Simulation summary

scheelite-type NaO4I [I41/a]; HSEsol; computed band gap 3.84 eV
karrooite (magnesium dititanate), (001) face, 10.1 Å film; LDA; electron affinity (EA) 4.40 eV
Nb2Mo3, film, in (100) orientation,, about 13 Å thick ({211} on the underlying cubic axes); WC; average DOS within approximately ±0.2 eV of the Fermi level 0.756 states/eV per atom
fcc aluminium, (111) face, 4.7 Å film; PBE; surface energy γ 0.82 J/m² [experiment: Al (Fm-3m): mean surface energy 1.14 J/m² (in ultra high vacuum or helium)]
LaRhGe3 [No. 107], (100) face, 8.8 Å film; r2SCAN+rVV10; work function Φ 4.17 eV
SnPbSi4Ge6 [No. 5]; PBE; formation energy referenced to the Imm2 phases of SnSi2Ge3 and PbSi2Ge3 1.336 meV per atom
CuH2 [No. 136], (100) face, 8.3 Å film; LDA; surface energy γ 0.23 J/m²
Sr2TiSnO6 [No. 225]; PET-MAD-S 1.6 (machine-learned potential) (remark: doubtful: the cell and its end members may not have kept one structure); formation energy referenced to the Pm-3m phases of SrTiO3 and SrSnO3 -4.899 meV per atom
Nb6AlSn [Pm-3]; r2SCAN+rVV10; average DOS within approximately ±0.4 eV of the Fermi level 1.160 states/eV per atom
zinc-blende AlP [F-43m], (110) surface, 9.7 Å film; PBEsol; electron affinity (EA) 4.83 eV
HfNbCN [No. 156]; revPBE; average DOS within approximately ±0.4 eV of the Fermi level 0.197 states/eV per atom
AgInGe2O6 [R-3], (11-20) surface, 7.8 Å film; AM05; VBM depth below vacuum 6.28 eV
21R-carborundum [No. 160], B_Si (site 3 of 7), 14.3% B; PBEsol; cell parameter a 3.064 Å; c-axis lattice parameter 52.40 Å; average distance from the impurity site to the 4 nearest atoms 1.919 Å; relative change in volume per atom -2.960 %
Bi2Te2Se [R-3m], sheet, 1 layer; PBE+D3(BJ); cleavage energy Ecl 0.44 J/m²
HfTiVN3 [No. 156]; LAK; average DOS within approximately ±0.4 eV of the Fermi level 0.499 states/eV per atom
AgAl [No. 187], Ag_Al^×, 36-atom cell; PBE (remark: doubtful); average DOS within approximately ±0.4 eV of the Fermi level 0.244 states/eV per atom
BiSbSeTe2, Mg substituting for Bi in a sheet, 1 in 4; PBE; cell parameter a 4.239 Å; unit-cell parameter b 7.399 Å; vertical distance between the top and bottom atoms 7.217 Å; average distance from the impurity site to the 6 nearest atoms 2.908 Å; per-atom area change ΔA/A0 -1.423 %
ordered AlP0.75As0.25 [No. 8], (010) face, 3.9 Å film; PBEsol; average nearest-neighbor distance 2.314 Å; slab thickness between the outermost nuclei 2.666 Å; separation of the closest pair of atoms 2.296 Å
ordered Ba0.5Sr0.5Te2O6 [No. 38]; PBEsol+D3 (remark: doubtful: it includes the strain energy of another functional's geometry); formation energy from the elements -1.67 eV atom⁻¹
ordered Mg0.5Zn0.5S0.5Se0.5 [No. 156], Te_Se, 1 in 9; PBE+D3(BJ); computed largest gap near EF 1.948 eV; computed HOMO-LUMO energy gap ΔEHL 1.948 eV
ordered In0.75Ga0.25P0.5As0.5 [No. 115], Ge_Ga, 1 in 4; rev-vdW-DF2; computed HOMO-LUMO energy gap ΔEHL 0.000 eV
TiSiO4 [Cmmm], neutral Si vacancy, 24-atom cell; LDA; average nearest-neighbor outward relaxation at the defect site 0.217 Å; max. displacement of host atoms 0.420 Å
ordered Ge0.375Si0.625 [No. 160], P_Si (site 3 of 5), 1 in 20; PBEsol; cell parameter a 3.910 Å; c-axis lattice parameter 38.07 Å; average distance from the impurity site to the 4 nearest atoms 2.396 Å; relative change in volume per atom -0.513 %
HfZrN2 [P-6m2], (11-20) surface, 4.8 Å film; PET-OMAD-S (machine-learned potential); surface energy γ 2.55 J/m²
B6P5N [No. 157]; PBE (remark: doubtful); average high-frequency dielectric constant 8.906; isotropically averaged refractive index n(λ → ∞) 2.984
KMo3Se3 [No. 176], S_Se, 1 in 12; r2SCAN; substitution energy E_sub -0.26 eV
InAlNSb [No. 160], (11-20) face, 5.8 Å film; LDA; average nearest-neighbor distance 2.092 Å; slab thickness between the outermost nuclei 4.893 Å; separation of the closest pair of atoms 1.784 Å
SrLaSn8 [No. 38]; PBEsol; ρ 7.130 g/cc; average nearest-neighbor distance 3.157 Å; cell parameter a 6.868 Å; unit-cell parameter b 4.648 Å; c-axis lattice parameter 17.16 Å; average distance d_avg from Sr to the 13 nearest atoms 3.473 Å
wurtzite aluminium nitride [No. 186], Ge_N, under +2.4% of biaxial strain in the (0001) plane, 1 in 24; PBEsol+D3 (remark: doubtful: it includes the strain energy of another functional's geometry); substitution energy E_sub 8.13 eV
Fe4Ni [No. 139], (001) face, 21.3 Å film; revPBE; average DOS within approximately ±0.2 eV of the Fermi level 0.941 states/eV per atom; spin polarization near the Fermi level -66.18 %; maximum local spin moment 3.039 μB
MoP [P-6m2], (11-20) surface, 6.4 Å film; SevenNet-0 (machine-learned potential); surface energy γ 1.52 J/m²
ordered WSe1.5S0.5 [No. 8], nanosheet, 2 layers; HSE06@PBE (remark: doubtful); electron affinity (EA) 3.17 eV